AuSc₄GeC (Cmcm, #63) by r²SCAN -> absorption cross section per particle volume (C_abs/V) for a small sphere immersed in water, 400 to 700 nm 14 μm²/μm³, absorption cross section per particle volume (C_abs/V) for a small sphere immersed in water, 700 to 1350 nm 5.3 μm²/μm³
Al₂ZnIr₂NiHf₃ (Amm2, #38) by r²SCAN -> absorption cross section per particle volume (C_abs/V) for a small sphere immersed in water, 400 to 700 nm 13 μm²/μm³, absorption cross section per particle volume (C_abs/V) for a small sphere immersed in water, 700 to 1350 nm 4.9 μm²/μm³
Cu₃Ni₂La₂ (C2/m, #12) by r²SCAN -> absorption cross section per particle volume (C_abs/V) for a small sphere immersed in water, 400 to 700 nm 17 μm²/μm³, absorption cross section per particle volume (C_abs/V) for a small sphere immersed in water, 700 to 1350 nm 5.2 μm²/μm³
SrNi2P2 (I4/mmm) by r²SCAN -> absorption cross section per particle volume (C_abs/V) for a small sphere immersed in water, 400 to 700 nm 31 μm²/μm³, absorption cross section per particle volume (C_abs/V) for a small sphere immersed in water, 700 to 1350 nm 8.7 μm²/μm³
ordered YSb₀.₈As₀.₂ (I4/mmm, #139) by r2SCAN+rVV10 -> absorption cross section per particle volume (C_abs/V) for a small sphere immersed in water, 400 to 700 nm 12 μm²/μm³, absorption cross section per particle volume (C_abs/V) for a small sphere immersed in water, 700 to 1350 nm 4.5 μm²/μm³
Mg3PdGa12 (P4/mmm) by r²SCAN -> absorption cross section per particle volume (C_abs/V) for a small sphere immersed in water, 400 to 700 nm 5.2 μm²/μm³, absorption cross section per particle volume (C_abs/V) for a small sphere immersed in water, 700 to 1350 nm 1.1 μm²/μm³
AlGaMg (F4̄3m, #216) by r²SCAN -> absorption cross section per particle volume (C_abs/V) for a small sphere immersed in water, 400 to 700 nm 4.0 μm²/μm³, absorption cross section per particle volume (C_abs/V) for a small sphere immersed in water, 700 to 1350 nm 1.4 μm²/μm³
Ag₃PdCa₄ (P4/mmm, #123) by r²SCAN -> absorption cross section per particle volume (C_abs/V) for a small sphere immersed in water, 400 to 700 nm 47 μm²/μm³, absorption cross section per particle volume (C_abs/V) for a small sphere immersed in water, 700 to 1350 nm 5.3 μm²/μm³
Zn₂Pt₃Ac (P6/mmm, #191) by r²SCAN -> absorption cross section per particle volume (C_abs/V) for a small sphere immersed in water, 400 to 700 nm 18 μm²/μm³, absorption cross section per particle volume (C_abs/V) for a small sphere immersed in water, 700 to 1350 nm 4.3 μm²/μm³
RuNi₂Hf₃ (P4/mmm, #123) by r²SCAN -> absorption cross section per particle volume (C_abs/V) for a small sphere immersed in water, 400 to 700 nm 15 μm²/μm³, absorption cross section per particle volume (C_abs/V) for a small sphere immersed in water, 700 to 1350 nm 6.7 μm²/μm³
SrPtF5 (C2/c) by r²SCAN -> absorption cross section per particle volume (C_abs/V) for a small sphere immersed in water, 400 to 700 nm 24 μm²/μm³, absorption cross section per particle volume (C_abs/V) for a small sphere immersed in water, 700 to 1350 nm 4.6 μm²/μm³
SnRu₃Nb₂ (Cmmm, #65) by r²SCAN -> absorption cross section per particle volume (C_abs/V) for a small sphere immersed in water, 400 to 700 nm 7.4 μm²/μm³, absorption cross section per particle volume (C_abs/V) for a small sphere immersed in water, 700 to 1350 nm 3.4 μm²/μm³